Calculated properties

## orthorhombic intermetallic V11Fe(001) surface in Immm, orthorhombic, slab thickness = 6.2 Å
r2SCAN+rVV10 results
D(E) averaged from about 0.2 eV below to about 0.2 eV above E_F: 1.430 states/eV per atom

## rhombohedral PtPd2Te3Se3 in R3, rhombohedral
vdW-DF3-opt1 results
D(E) averaged from about 0.2 eV below to about 0.2 eV above E_F: 0.442 states/eV per atom

## orthorhombic FeCo3Ge (iron cobalt germanide) in Cmcm, orthorhombic, (001)-oriented surface, slab thickness = 5.9 Å
HSE06 hybrid DFT results
D(E) averaged from about 0.2 eV below to about 0.2 eV above E_F: 0.215 states/eV per atom
electron spin polarization in an energy window around E_F: 10.96 %
max. atomic spin moment m_s: 3.372 Bohr magnetons

## BaAu2GaAl in I-4m2, (100) surface, 8.9 Å film
WC results
D(E) averaged from about 0.2 eV below to about 0.2 eV above E_F: 0.686 states/eV per atom

## trigonal HfZrNbS6 (hafnium zirconium niobium sulfide) in P312, trigonal, 2D slab, 1-layer
rVV10 results
D(E) averaged from about 0.2 eV below to about 0.2 eV above E_F: 0.544 states/eV per atom

## FePd5 in Cmmm
HSE06 hybrid DFT results
D(E) averaged from about 0.2 eV below to about 0.2 eV above E_F: 0.428 states/eV per atom
electron spin polarization in an energy window around E_F: -60.08 %
max. atomic spin moment m_s: 3.845 Bohr magnetons

## tetragonal intermetallic Hf4InSn(101) surface in P4/mcc, tetragonal, slab thickness = 8.6 Å
DFT (PBEsol) results
D(E) averaged from about 0.2 eV below to about 0.2 eV above E_F: 0.851 states/eV per atom

## orthorhombic intermetallic ZrPt4Pd(010) surface in Cmcm, orthorhombic, slab thickness = 17.8 Å
r2SCAN meta-GGA results
D(E) averaged from about 0.2 eV below to about 0.2 eV above E_F: 0.665 states/eV per atom